Simulation summary

crystal; space group; method; DD-r2SCANH minimum direct gap minus fundamental gap [eV]
BiInHf2O8; P2, #3; DD-r2SCANH with spin-orbit coupling; 0.00
SrCu2SiS4; P3121, #152; DD-r2SCANH with spin-orbit coupling; 0.00
PbMg2O4; P4122; DD-r2SCANH with spin-orbit coupling; 0.00